DFT results

At the r2SCAN+rVV10 level, HgSnAs2 in R-3m shows a bulk modulus B of 75 GPa.

According to r2SCAN+rVV10, monoclinic CuP2 (copper diphosphide) in P2_1/c, No. 14 has an enthalpy of formation of -0.17 eV per atom. Experimentally, CuP2 (P21/c) has a formation enthalpy of -29 kcal/mol (298 K).

At the r2SCAN+U level, rhombohedral Cr(BF4)F2 in R3m, No. 160 shows a volume per atom of 13.8 Å^3/atom.

According to r2SCAN+rVV10, cubic NdPd3H4 in Pm-3n, No. 223 (remark: 4f levels left out) has a calculated energy gap of 0.00 eV.

According to DFT (r2SCAN), trigonal MgBe8C3N2 in P-3m1, No. 164 has a ρ_calc of 2.70 g/cm³, an energy relative to competing phases of 11 meV/atom and a cohesive energy (E_coh) of 5.22 eV per atom.

According to DFT (r2SCAN), triclinic NbAuSn2 in P-1, No. 2 has a ρ_calc of 10.13 g/cm³, an energy relative to competing phases of 84 meV/atom, a cohesive energy (E_coh) of 4.16 eV per atom and an electronic density of states at the Fermi level N(EF) of 0.45 per eV per atom.

According to r2SCAN+rVV10, rhombohedral NiScGa2S5 in R3m, No. 160 has a volume per atom of 19.9 Å^3/atom.

At the DFT (r2SCAN) level, Ba3B19O7 in P21 shows a calculated Eg (direct) of 0.19 eV.

According to r2SCAN+rVV10, RhSiSe in P21/c (no spin) has an enthalpy of formation of -0.67 eV per atom.

At the r2SCAN+rVV10 level, triclinic SnWO5 in P1, No. 1 shows a ρ_calc of 7.61 g/cm³ and a cohesive energy (E_coh) of 5.86 eV per atom.

According to r2SCAN+rVV10, rhombohedral PdPb2Se in R-3m, No. 166 has a ρ_calc of 10.11 g/cm³, an energy relative to competing phases of 202 meV/atom, a cohesive energy (E_coh) of 3.62 eV per atom and an electronic density of states at the Fermi level N(EF) of 0.34 per eV per atom.

At the r2SCAN+rVV10 level, monoclinic IrMoO5 in Cc, No. 9 (remark: the magnetic order is undecided) shows a maximum local magnetic moment of 0.08 μB, a magnetization of 0.01 T, a magnitude of the spin polarization at the Fermi level of 2 % and a ferromagnetic stabilization energy relative to the lowest competing magnetic order of 0.0 meV per magnetic atom.

At the DFT (r2SCAN) level, palmierite-type Ba3Nb2O8 shows a total magnetic moment per atom of 0.00 μB/atom.

At the DFT (r2SCAN) level, Hf2Mo2N in Pmmm shows a volume per atom of 15.2 Å^3/atom.

According to r2SCAN+rVV10, HfAsTe in Immm has a ρ_calc of 9.50 g/cm³, an energy relative to competing phases of 1 meV/atom, a cohesive energy (E_coh) of 5.01 eV per atom and an electronic density of states at the Fermi level N(EF) of 0.11 per eV per atom.

At the r2SCAN+U+rVV10 level, orthorhombic Mn2SnSiO6 in I2_12_12_1, No. 24 shows a volume per atom of 11.5 Å^3/atom.

According to DFT (r2SCAN), tetragonal ZnAl2Se4 (zinc aluminum selenide) in P-42c, No. 112 has a ρ_calc of 3.67 g/cm³, an energy relative to competing phases of 95 meV/atom and a cohesive energy (E_coh) of 3.58 eV per atom. Experimentally, ZnAl2Se4 (I-4) has a density of 4.37 g/cm³ (direct experimental density, not x-ray).

According to DFT (r2SCAN), monoclinic Cs4GeO3(NH2)2 in P2_1/c, No. 14 has a shear modulus μ of 8 GPa and a tensile modulus of 21 GPa.

According to DFT (r2SCAN), monoclinic Ba3ScInSb4 in Cc, No. 9 has a volume per atom of 38.9 Å^3/atom.

According to r2SCAN+rVV10, rhombohedral Sr2RuIO6 in R-3, No. 148 (remark: the magnetic order is undecided) has a total magnetic moment per atom of 0.10 μB/atom.

According to DFT (r2SCAN), orthorhombic Fe2Co3Al in Cmmm, No. 65 has a shear modulus μ of 123 GPa and a tensile modulus of 307 GPa.

At the DFT (r2SCAN) level, monoclinic TbZrVO6 in C2/c, No. 15 shows an enthalpy of formation of -3.38 eV per atom.

According to DFT (r2SCAN), monoclinic Ca3MoO5 in P2_1, No. 4 has an enthalpy of formation of -2.78 eV per atom.

At the r2SCAN+rVV10 level, monoclinic LaNbS4 in P2/c, No. 13 shows a ρ_calc of 4.27 g/cm³, an energy relative to competing phases of 60 meV/atom and a cohesive energy (E_coh) of 5.53 eV per atom.

According to DFT (r2SCAN), monoclinic EuPtTiTe5 in P2_1/m, No. 11 has a ρ_calc of 7.23 g/cm³, an energy relative to competing phases of 56 meV/atom, a cohesive energy (E_coh) of 3.89 eV per atom and an electronic density of states at the Fermi level N(EF) of 0.44 per eV per atom.

At the r2SCAN+rVV10 level, orthorhombic Mn2Sc2S5 in C222_1, No. 20 shows a ρ_calc of 3.37 g/cm³, an energy relative to competing phases of 23 meV/atom and a cohesive energy (E_coh) of 5.12 eV per atom.

At the r2SCAN+U level, orthorhombic ZnZrGeO5 in Pbam, No. 55 shows a ρ_calc of 6.17 g/cm³.

According to r2SCAN+DMFT at 600 K with a fixed double counting, paramagnetic, cubic Fe3Pt in Fm-3m, No. 225 (double counting: fixed, bands: r2scan, kelvin: 600) has a paramagnetic DMFT band gap of 0.0 eV, a DMFT long-time local moment along one axis in the paramagnetic state, maximum over sites of 2.44 μB and a largest instantaneous local magnetic moment along one axis from DMFT of 2.70 μB.

At the DFT (r2SCAN) level, trigonal Sc4BBi2 in P-3m1, No. 164 shows a ρ_calc of 6.29 g/cm³, a cohesive energy (E_coh) of 4.50 eV per atom and an electronic density of states at the Fermi level N(EF) of 0.52 per eV per atom.

At the r2SCAN+rVV10 level, monoclinic MnNi2Bi in C2/m, No. 12 shows a total magnetic moment per atom of 0.69 μB/atom.

According to DFT (r2SCAN), Tl2SrAs2O7 in R-3m has a total magnetic moment per atom of 0.00 μB/atom.

According to r2SCAN+rVV10, In2SbSe5 in Pm has a total magnetic moment per atom of 0.00 μB/atom.